First-principles data

| formula | symmetry | functional | electron mean free path λ at 300 K (r2SCAN) [nm] |
|---|---|---|---|
| B<sub>4</sub>HfMg | Immm | phonons alone in r2SCAN, at 300 K | 14.2 |